Calculated properties

Q: What does HISS give for O interstitial in amorphous InGaZnO₄ (site forming a peroxide in charge state 0, one O bonded to two Zn (1.95 and 2.06 Å), the other to Ga (1.90 Å) and In (2.32 Å)) (remark: a learned potential made the glass; not checked against measurements, and a related check on crystals missed; one site in one model)?
A: The transition level below conduction band (0/-2) is 1.11 eV and the transition level above valence band (0/-2) is 2.29 eV.